First-principles data

Crystal  Case  Theory  Remark  Result
free-standing (100) slab of tetragonal (P42/nmc) Hf0.5Zr0.5O2 with 8 cation layers  3.6 × 3.6 × 5.2 Å cell setting, Hf/Zr ordered in alternate layers, 1 O removed per 37 Å² of each surface and 2 F added per atom removed  r²SCAN+rVV10  not checked against measurements; it may have no barrier to the lower form; only metastable  average bond length of surface F bonded to 1 cation 1.91 Å; average partial charge (Bader) on surface F attached to 1 cation -0.70 e; ⟨dM–F⟩ for surface μ_2-F 2.22 Å; average Bader charge of 2-fold coordinated surface F -0.79 e; ⟨dM–O⟩ for surface μ_3-O 2.10 Å; average Bader charge of 3-fold coordinated surface O -1.29 e
isolated slab with 5 metal-atom layers built from bulk ferroelectric Pca21 HfO2 in the (111) orientation  polar along c, each face carrying 1 HF per 45 Å² surface cell  r²SCAN+rVV10  not checked against measurements  mean bond length of F bound to 1 cation (at the polarization's positive face) 1.99 Å; mean Bader charge of F bound to 1 cation (at the polarization's positive face) -0.75 e; average M–O_3c bond length on the positive polar face 2.14 Å; mean Bader charge qB of μ_3-O at the surface on the positive side of the polarization -1.32 e; average M–O_4c bond length on the positive polar face 2.17 Å; mean Bader charge qB of μ_4-O at the surface on the positive side of the polarization -1.34 e